Q: What does r2SCAN meta-GGA give for Nb4ZnSi (P4/mcc)?
A: The cell volume per atom is 16 Å^3/atom.